{"compound": "θ-Al2O3", "space_group": "C2/m", "system": "Mg on Al's site next to Mg on Al's site, charge +1, spin 3/2, on the Al site with 4 O at a mean 1.77 Å and the Al site with 6 O at a mean 1.93 Å, about C1 symmetry", "method": "DD-PBE0 on HSE06 geometries", "spin population summed over all Al atoms [electrons]": -0.05, "spin population summed over all Mg atoms [electrons]": -0.01, "spin population summed over all O atoms [electrons]": 3.06}
{"compound": "w-aluminum nitride", "system": "interstitial H neighboring a Zr-for-Al substitution, charge +1, spin 1/2, about Cs symmetry", "method": "PBEsol on HSE06 geometries", "remark": "this charge is never the stable one", "spin population summed over all Al atoms [electrons]": 0.09, "spin population summed over all H atoms [electrons]": 0.44, "spin population summed over all N atoms [electrons]": 0.45, "spin population summed over all Zr atoms [electrons]": 0.03}